According to DFT-r2SCAN, triclinic nickel platinum silicide (Ni7PtSi8) (P-1) (evaluated at temperature T = 300 K) has a frequency at 50% cumulative lattice thermal conductivity of 60 cm-1 and a frequency at 90% cumulative lattice thermal conductivity of 117 cm-1.

At the DFT-r2SCAN level, La3BeScS7 (P63) (at 600 K) shows a frequency at 50% cumulative lattice thermal conductivity of 38 cm-1 and a frequency at 90% cumulative lattice thermal conductivity of 202 cm-1.

According to DFT-r2SCAN, BaCuCrSe3 (P21/m) (at 600 K) has a frequency at 50% cumulative lattice thermal conductivity of 35 cm-1 and a frequency at 90% cumulative lattice thermal conductivity of 101 cm-1.

According to r2SCAN+U, rhombohedral NiMn2Ti3(PO4)6 (R3) (evaluated at temperature T = 300 K) has a frequency at 50% cumulative lattice thermal conductivity of 55 cm-1 and a frequency at 90% cumulative lattice thermal conductivity of 166 cm-1.

According to DFT-r2SCAN, monoclinic CaWO4 (calcium tungsten oxide) (P2/c) (evaluated at temperature T = 600 K) has a frequency at 50% cumulative lattice thermal conductivity of 72 cm-1 and a frequency at 90% cumulative lattice thermal conductivity of 636 cm-1.

At the DFT-r2SCAN level, trigonal YScCF2 (P3m1) (evaluated at temperature T = 300 K) shows a frequency at 50% cumulative lattice thermal conductivity of 89 cm-1 and a frequency at 90% cumulative lattice thermal conductivity of 281 cm-1.

At the r2SCAN+rVV10 level, monoclinic FrAuSiS3 (C2/m) (evaluated at temperature T = 600 K) shows a frequency at 50% cumulative lattice thermal conductivity of 24 cm-1 and a frequency at 90% cumulative lattice thermal conductivity of 277 cm-1.

According to DFT-r2SCAN, tetragonal sodium gadolinium oxide (NaGdO2) (I4_1/amd) (evaluated at temperature T = 300 K) has a frequency at 50% cumulative lattice thermal conductivity of 47 cm-1 and a frequency at 90% cumulative lattice thermal conductivity of 233 cm-1.

According to r2SCAN+rVV10, cubic ordered In0.25Al0.75Sb (P-43m) (evaluated at temperature T = 300 K) has a frequency at 50% cumulative lattice thermal conductivity of 39 cm-1 and a frequency at 90% cumulative lattice thermal conductivity of 90 cm-1.

At the r2SCAN+rVV10 level, hexagonal ZrS2 (zirconium(IV) sulfide) (P6_3mc) (evaluated at temperature T = 300 K) shows a frequency at 50% cumulative lattice thermal conductivity of 53 cm-1 and a frequency at 90% cumulative lattice thermal conductivity of 150 cm-1.

According to r2SCAN+rVV10, hexagonal lanthanum magnesium aluminum selenide (La3MgAlSe7) (P6_3) (evaluated at temperature T = 300 K) has a frequency at 50% cumulative lattice thermal conductivity of 31 cm-1 and a frequency at 90% cumulative lattice thermal conductivity of 91 cm-1.

At the r2SCAN+rVV10 level, hexagonal sodium calcium aluminum antimonide (Na3Ca3AlSb4) (P6_3mc) (evaluated at temperature T = 300 K) shows a frequency at 50% cumulative lattice thermal conductivity of 27 cm-1 and a frequency at 90% cumulative lattice thermal conductivity of 79 cm-1.

At the DFT-r2SCAN level, YMoN3 (Ama2) (at 300 K) shows a frequency at 50% cumulative lattice thermal conductivity of 61 cm-1 and a frequency at 90% cumulative lattice thermal conductivity of 209 cm-1.

At the DFT-r2SCAN level, CuNb3O8 (P21/c) (at 300 K) shows a frequency at 50% cumulative lattice thermal conductivity of 53 cm-1 and a frequency at 90% cumulative lattice thermal conductivity of 200 cm-1.

At the r2SCAN+U level, triclinic Sr6MnIn(BO3)6 (P-1) (evaluated at temperature T = 600 K) shows a frequency at 50% cumulative lattice thermal conductivity of 59 cm-1 and a frequency at 90% cumulative lattice thermal conductivity of 148 cm-1.

According to DFT-r2SCAN, tetragonal ordered AlAs0.5P0.5 (P-4m2) (evaluated at temperature T = 300 K) has a frequency at 50% cumulative lattice thermal conductivity of 73 cm-1 and a frequency at 90% cumulative lattice thermal conductivity of 158 cm-1.